Calculated properties

Compound & System & Method & Remark & Result \\
\hline
freestanding (101)-oriented ZrO2 thin film 8 cation layers thick, cut from the ferroelectric orthorhombic Pca2_1 phase & polar axis ∥ c, biaxial strain ε = -1.5%, uncapped, P+ and P− faces as in the as-cut film & r2SCAN on r2SCAN+rVV10 geometries & not checked against measurements & total energy of the uncleaved crystal at matching strain relative to that of undeformed monoclinic bulk (space group P21/c) 73.8 meV per cation \\
a free-standing (111) film of 5 cation layers cut from polar orthorhombic (Pca21) HfO2 & polar axis c, at +1.5% biaxial strain, bare & PBEsol on r2SCAN+rVV10 geometries & not checked against measurements & total energy of the uncleaved crystal at matching strain relative to that of undeformed monoclinic bulk (space group P21/c) 76.9 meV per cation; vacuum level of the positively polarized surface relative to the negatively polarized surface -1.65 eV \\
freestanding (111)-oriented Hf0.5Zr0.5O2 thin film 5 cation layers thick, cut from the ferroelectric orthorhombic Pca2_1 phase & polar axis c, Hf and Zr in alternate planes, at +3% biaxial strain, with 1 × (OH⁻ added on the positive face and H⁺ added on the negative face) per 48 Å² cell & PBEsol on r2SCAN+rVV10 geometries & not checked against measurements & total energy of the uncleaved crystal at matching strain relative to that of undeformed monoclinic bulk (space group P21/c) 118.1 meV per cation \\